First-principles data

According to PET-OMAD-S (machine-learned potential), a Rh dopant on a Pt site (RhPt) (site 1 of 2) in TiPt₃Te₈ in P-3m1, #164 (sublattice concentration 1/12) (remark: doubtful: it includes the strain energy of another functional's geometry) has an energy of substitution of -0.10 eV.

According to DFT (PBEsol), the Sc₄TiAs₅ (100) surface in I4/m, #87 (8.4 Å thick film) has a DOS near EF (about ±0.2 eV) of 0.412 states/eV per atom.

According to HSE06 hybrid DFT, the ordered Tl₂S₀.₅Se₀.₅ (010) surface in C2/m, #12 (4.4 Å thick film) has a conduction band minimum below the vacuum level of 2.93 eV.

According to r2SCAN+SOC, a neutral Ca vacancy in SrCaAuSi3 in Fmmm (24-atom cell, from the pure elements) has a formation enthalpy of 3.46 eV.

At the HISS level, a nanosheet of LiInI₄O₁₂ shows a computed widest DOS gap near the Fermi level EF of 5.328 eV and a computed E_LUMO − E_HOMO of 5.328 eV.

At the DFT (PBEsol) level, the Cs₃TaO₄ (100) surface in I-42m, #121 (6.1 Å thick film) shows a computed min. direct gap of 3.006 eV.

At the r2SCAN meta-GGA level, the ScAgTe₂ (001) surface in P-42₁m, #113 (13.7 Å thick film) shows a conduction band minimum below the vacuum level of 4.19 eV.

At the DFT (PBEsol) level, the CrTi₂MoN₄ (11-20) surface in P3m1, #156 (4.2 Å thick film) shows a surface energy per unit area of 2.61 J m⁻².

According to DFT (PBEsol), a neutral As monovacancy (VAs) in SrRhAs in P6₃/mmc, #194 (pure-element reservoirs, 24-atom supercell) has a formation enthalpy of 3.12 eV.

At the PET-OMat-S (machine-learned potential) level, a neutral Sn-on-In antisite (SnIn) in SrAgIn₂Sn in I4mm, #107 (pure-element reservoirs, 25-atom supercell) shows a formation enthalpy of 0.10 eV.

According to SG4, a neutral Sc vacancy (next to 5 Hf, 2 Sc and 5 Zr) in Sc3Hf4Zr4 in P-1 (44-atom cell) has a DOS near EF (about ±0.4 eV) of 1.396 states/eV per atom.

According to r2SCAN meta-GGA, a neutral Pt-on-Ni antisite (14-fold site) in RuPt2Ni2Al5 in P4mm (40-atom cell, from the pure elements) has a formation enthalpy of -0.81 eV.

According to r2SCAN+SOC, a neutral P-on-N antisite (PN) in Ga₄NP₂As in Pmm2, #25 (pure-element reservoirs, 32-atom supercell) has a formation enthalpy of -1.04 eV.

According to DFT (PBEsol), the Ru₂RhNi₂Al₅ (110) surface in P4mm, #99 (6.3 Å thick film) has a DOS near EF (about ±0.2 eV) of 0.584 states/eV per atom.

According to HSE06 hybrid DFT, V₄AuAlB₂ in Amm2, #38 has a computed electronic band gap of 0.00 eV.

At the r2SCAN meta-GGA level, Ru₃Ga₂Al in Cmmm, #65 shows a mean atomic volume of 13.4 A^3/atom.

According to HSE06+D3(BJ), a H dopant on an O site (HO) (site 3 of 3) in beta-SeO₂ in Pmc2₁, #26 (sublattice concentration 1/16) (remark: doubtful: it includes the strain energy of another functional's geometry) has an energy of substitution of 2.32 eV.

At the DFT (PBEsol) level, a neutral Ru monovacancy (VRu) in Ca₃Ru₄Ge₄ in I-43m, #217 (pure-element reservoirs, 44-atom supercell) shows a formation enthalpy of 1.03 eV.

According to r2SCAN meta-GGA, Zn substituting for Ga in Y5Ru2Ga in Fmmm (1 in 4) has an energy of substitution of 0.70 eV.

According to HSE06 hybrid DFT, In substituting for Sn (4-fold site) in Ru3Sn7 in Im-3m (7.14% In) has a computed E_LUMO − E_HOMO of 0.000 eV.

According to HSE06 hybrid DFT, a neutral Y-on-Ga antisite (YGa) in YSc₂GaN₄ in Pm, #6 (pure-element reservoirs, 32-atom supercell) has a formation enthalpy of -2.70 eV.

At the HSE12s level, the ordered Sn₀.₅Ge₀.₅ (10-10) surface in P6₃mc, #186 (slab thickness 7.5 Å, H-passivated) (remark: doubtful: this k-mesh is coarse for a metal) shows a conduction band minimum below the vacuum level of 3.54 eV.

At the DFT (PBEsol) level, SrNiCu2Ga4 in R-3m shows a mean atomic volume of 16.8 A^3/atom.

According to DFT (PBEsol), BaCu₂InSe₂S₂ in Fmm2, #42 has a DOS near EF (about ±0.4 eV) of 0.322 states/eV per atom and an enthalpy of mixing ΔH_mix from the I-42m end members BaCu₂InS₄ and BaCu₂InSe₄ of 12.33 meV/atom.